Simulation summary

crystal  case  method  remark  Si-B Wiberg bond order (bond to the leaving group)  intrinsic atomic orbital charge on the central Si [e]  intrinsic atomic orbital charge on the leaving B [e]
the third transition state in the aqueous cleavage of the Si-B bond of SiF3-BH3⁻ (a cluster model of boron-doped silicon) by HF2⁻  3 further explicit waters, etchant at 1 mol/L, associative path; at this point: Si-B breaks  ωB97M-V/SMD//B3LYP-D4  continuum solvation is poor at so high a charge  0.19  2.06  -0.34